{"formula": "3C-SiC", "sg": "F-43m", "case": "C on Si's site next to C on Si's site, 3C polytype, charge +1, spin 1/2, about Cs symmetry, nucleus: Si with 4 C at 1.87 to 1.90 Å, 1.9 Å from the atom with the most spin, mean of 2 alike", "xc": "DD-PBE0 on HSE06 geometries", "remark": "the isotropic part lacks core polarization", "²⁹Si isotropic hyperfine coupling constant [MHz]": 29.0, "²⁹Si anisotropic HFCC A_aniso (A∥ = A_iso + 2A_aniso) [MHz]": 0.75}
{"formula": "diamond cubic Si", "sg": "Fd-3m", "case": "Pt at a substitutional site adjacent to Te at a substitutional site, charge +1, spin 1/2, about Cs symmetry, nucleus: Si with 4 Si at 2.35 to 2.36 Å, 5.88 Å from the atom with the most spin, mean of 2 alike", "xc": "HSE06", "remark": "the isotropic part lacks core polarization", "²⁹Si isotropic hyperfine coupling constant [MHz]": -23.7, "²⁹Si anisotropic HFCC A_aniso (A∥ = A_iso + 2A_aniso) [MHz]": -4.12}
{"formula": "zinc-blende Si0.5Ge0.5", "case": "Ni-for-Si substitution, an ordered alloy, charge -1, spin 1/2, about Cs symmetry, nucleus: Si with 4 Ge at 2.40 to 2.42 Å, 3.74 Å from the atom with the most spin, mean of 2 alike", "xc": "PBEsol on HSE06 geometries", "remark": "not the lowest state that a search found; not HSE06's ground state; the isotropic part lacks core polarization", "²⁹Si isotropic hyperfine coupling constant [MHz]": -15.0, "²⁹Si anisotropic HFCC A_aniso (A∥ = A_iso + 2A_aniso) [MHz]": -2.10}
{"formula": "beta-Si3N4", "case": "Ir interstitial, charge 0, spin 1/2, about C1 symmetry, nucleus: Si with 4 N at 1.72 to 1.77 Å, 2.69 Å from the atom with the most spin", "xc": "r2SCAN on HSE06 geometries", "remark": "the isotropic part lacks core polarization", "²⁹Si isotropic hyperfine coupling constant [MHz]": 2.07, "²⁹Si anisotropic HFCC A_aniso (A∥ = A_iso + 2A_aniso) [MHz]": -0.32}
{"formula": "zircon-type HfSiO4", "case": "Cu-for-Hf substitution, charge -1, spin 1, about C2v symmetry, nucleus: Si with 4 O at 1.61 to 1.63 Å, 2.67 Å from the atom with the most spin", "xc": "r2SCAN on HSE06 geometries", "remark": "the isotropic part lacks core polarization", "²⁹Si isotropic hyperfine coupling constant [MHz]": 10.4, "²⁹Si anisotropic HFCC A_aniso (A∥ = A_iso + 2A_aniso) [MHz]": 0.63}
{"formula": "quartz (SiO2)", "sg": "P3221", "case": "Tc-for-Si substitution, charge 0, spin 1/2, about C2 symmetry, nucleus: Si with 4 O at 1.60 to 1.62 Å, 3.16 Å from the atom with the most spin, mean of 2 alike", "xc": "r2SCAN on HSE06 geometries", "remark": "the ground state is unsure; the isotropic part lacks core polarization", "²⁹Si isotropic hyperfine coupling constant [MHz]": -1.30, "²⁹Si anisotropic HFCC A_aniso (A∥ = A_iso + 2A_aniso) [MHz]": -0.75}